Simulation summary

| Formula | Case | Theory | Remark | Result |
|---|---|---|---|---|
| HBr adsorbed on amorphous SiO2 with 2.1 OSiMe3 and 2.1 OH per nm² | coverage 0.69 per nm², intact | r²SCAN+rVV10 | not checked against measurements; one small patch, and a learned potential made the glass; the surface is metastable, as it has a lower form | E_slab+ads − E_slab − E_ads,free -0.39 eV |
| a-InGaZnO4 (low density, 5.53 g/cc) | O atom (bonded to 2 In and 2 Ga; 3.39 Å from the defect) at an O vacancy (charge 0; the missing O was bonded to 2 In and 1 Ga; nearest metals In at 1.5 Å, In at 2.0 Å, Ga at 2.9 Å, Ga at 3.2 Å and In at 3.2 Å) | DFT (r2SCAN) | not checked against measurements; a learned potential made the glass; with the core hole its sign may differ | initial-state oxygen 1s core-electron binding energy minus its mean value in the film without defects -0.12 eV; defect-induced initial-state shift in the O 1s binding energy of the same atom -0.25 eV |